Task: estimate the r2SCAN result for cinnabar cadmium(II) telluride.
Answer: computed widest gap in the density of states around EF 0.585 eV and computed ε(lowest unoccupied) − ε(highest occupied) 0.585 eV
In the lab, CdTe (zinc blende, F-43m) shows a band gap of 1.5 eV.

Task: estimate the r2SCAN result for neutral N(i) in Ga9Co2Ba (space group #191) (24-atom supercell).
Answer: N(E) within ~0.4 eV of EF 0.250 states/eV per atom

Q: What does HSE12 give for In9Y2La (space group #123)?
A: The N(E) within ~0.4 eV of EF is 0.351 states/eV per atom.

Q: What does LDA give for a (001)-oriented slab of AlAu2 (thickness ≈ 11 Å, Ag substituted for the outermost Au)?
A: The N(E) within ~0.2 eV of EF is 0.256 states/eV per atom.

Q: What does r2SCAN+rVV10 give for AlTi3N2 (space group #194)?
A: The N(E) within ~0.4 eV of EF is 0.440 states/eV per atom.

Q: What does r2SCAN give for neutral Vac(Tl) in TlRbC2O6 (space group #148) (relative to the pure elements, supercell of 40 atoms)?
A: The E_f is 6.15 eV.

Q: What does LDA give for B(C) in Hf4GeC2P (space group #187) (on 1 of 8 sublattice sites) (remark: doubtful: it includes the strain energy of another functional's geometry)?
A: The energy of substitution is 1.04 eV.

Task: estimate the r2SCAN result for Se(N) in CuPN2 (space group #122) (on 1 of 20 sublattice sites) (remark: doubtful: the cell isn't fully relaxed).
Answer: energy of substitution 4.22 eV

Q: What does HSE12s give for Bi(Cu) (4-fold site) in mcbirneyite (copper(II) orthovanadate) (on 1 of 6 sublattice sites)?
A: The computed ε(lowest unoccupied) − ε(highest occupied) is 0.000 eV, the total spin moment per cell is 4 μ_B and the maximum local spin moment is 0.817 μ_B.

Q: What does r2SCAN+SOC give for Ga(Zn) in Al2Zn2MgCa (space group #164) (on 1 of 12 sublattice sites)?
A: The energy of substitution is -0.23 eV.

Task: estimate the r2SCAN result for Bi(Zr) (site 2 of 2) in GaZr4N2S (space group #187) (on 1 of 16 sublattice sites).
Answer: N(E) within ~0.4 eV of EF 0.369 states/eV per atom

Q: What does r2SCAN give for the (010) facet of ordered Mg0.2Zn0.8Se0.8Te0.2 (space group #8) (4.1 Å thick layer)?
A: The CBM depth below vacuum is 3.00 eV.